At the r²SCAN+rVV10 level, an O atom (bonded to C and Al, and to Ru of the surface) of intact adsorbed AlMe2(OiPr) on bare Ru(0001) surface (surface concentration Γ = 0.99 nm⁻²) (remark: at best metastable, as a reacted form is lower) shows a bond length d(O-C) of 1.43 Å, a bond length d(O-Al) of 1.77 Å, an O–Ru bond length to the surface of 2.19 Å and a z coordinate relative to the highest non-hydrogen atom of the slab without adsorbate of 2.2 Å.
At the r²SCAN+rVV10 level, an O atom (bonded to C, and to Si of the surface) of intact adsorbed acetylacetone (enol) on dehydrated amorphous SiO2 surface exposing strained silicon atoms and bearing 1.4 free OH groups per square nanometer (surface concentration Γ = 0.69 nm⁻²) (remark: one small patch, and a learned potential made the glass; the surface is metastable, as it has a lower form; at best metastable, as a reacted form is lower) shows a bond length d(O-C) of 1.30 Å, an O–Si bond length to the surface of 1.72 Å and a z coordinate relative to the highest non-hydrogen atom of the slab without adsorbate of 0.0 Å.
At the r²SCAN+rVV10 level, an O atom (bonded to C, and to Si of the surface) of intact adsorbed CF3COOH on clean (100) surface of silicon with p(2×2) ordering of buckled dimers (surface concentration Γ = 0.85 nm⁻²) (remark: at best metastable, as a reacted form is lower) shows a bond length d(O-C) of 1.42 Å, an O–Si bond length to the surface of 1.72 Å and a z coordinate relative to the highest non-hydrogen atom of the slab without adsorbate of 1.3 Å.
At the r²SCAN+rVV10 level, an O atom (bonded to C and Al; accepting 2 H bonds from N) of intact adsorbed AlMe2(OiPr) on β-Si3N4(0001) with 6.0 NH2 and 6.0 NH per nm² (coverage 0.67 per nm²) shows a bond length d(O-C) of 1.42 Å, a bond length d(O-Al) of 1.77 Å, a d_min(H···A) for H-bonds accepted from N of 2.01 Å and a z coordinate relative to the highest non-hydrogen atom of the slab without adsorbate of 1.6 Å.
At the r²SCAN+rVV10 level, an O atom (in CO; bonded to C, and to 2 Mo of the surface) of the adsorbed product of the step CoCp(CO)2 → Co(C5H5)(CO)* + CO* on bare Mo(110) surface (surface concentration Γ = 0.89 nm⁻²) (remark: the product may have lower forms) shows a bond length d(O-C) of 1.28 Å, a distance from O to the nearest surface Mo atom of 2.29 Å, a length of the longest bond from oxygen to surface molybdenum of 2.35 Å and a z coordinate relative to the highest non-hydrogen atom of the slab without adsorbate of 1.9 Å.
At the r²SCAN+rVV10 level, an O atom (in C8H11O2Si; bonded to C and Si; accepting an H bond from O; one of 2 alike) of the adsorbed product of the step O-H* + SiPh(OMe)3 → O-SiPh(OMe)2* + MeOH on hydroxylated α-Al2O3(0001) surface with 15.3 bridging OH groups per nm² (surface concentration Γ = 0.73 nm⁻²) (remark: the product may have lower forms) shows a bond length d(O-C) of 1.42 Å, a bond length d(O-Si) of 1.65 Å, an acceptor···H separation in the H bond accepted from O–H of 1.77 Å and a z coordinate relative to the highest non-hydrogen atom of the slab without adsorbate of 2.4 Å.
At the r²SCAN+rVV10 level, an O atom (bonded to C, and to Hf of the surface) of intact adsorbed HCOOH on fluorinated (-111) surface of monoclinic HfO2 with 18.3 F atoms per nm² (surface concentration Γ = 0.76 nm⁻²) (remark: the surface is metastable, as it has a lower form; a bond of the surface opens) shows a bond length d(O-C) of 1.23 Å, an O–Hf bond length to the surface of 2.20 Å and a z coordinate relative to the highest non-hydrogen atom of the slab without adsorbate of 0.0 Å.
At the r²SCAN+rVV10 level, an O atom (bonded to C; one of 3 alike) of intact adsorbed dicobalt hexacarbonyl tert-butylacetylene on bare RuAl(110) (coverage 1.00 per nm²) (remark: at best metastable, as a reacted form is lower) shows a bond length d(O-C) of 1.14 Å and a z coordinate relative to the highest non-hydrogen atom of the slab without adsorbate of 3.2 Å.